First-principles data

| Formula | Space group | System | Method | Result |
|---|---|---|---|---|
| YLaPS | No. 160 | Te-for-S substitution (Te_S), 1 in 7 | LDA | DOS within ~0.4 eV of EF 0.373 states/eV per atom |
| Ir₃TbB₂ | No. 191 | Ga-for-B substitution (Ga_B), 1 in 12 | HSEsol | DOS within ~0.4 eV of EF 0.276 states/eV per atom; spin polarization P close to the Fermi level -2.42 %; net spin magnetization integrated over the cell 36.52 μB; maximum spin magnetic moment on a single atom 6.048 μB |